hafnia (space group No. 29), Hf vacancy by HSE06 (remark: v_Hf(0) can rearrange into a lower defect; the host may rearrange around v_Hf(0); v_Hf can rearrange into a lower defect; shallow levels aren't counted) => highest stable charge state 0 e
gallium(III) nitride, Sc-vacancy pair (Sc_Ga–V_N) by HSE06 (remark: shallow levels aren't counted) => highest stable charge state 3 e, most negative stable charge state -1 e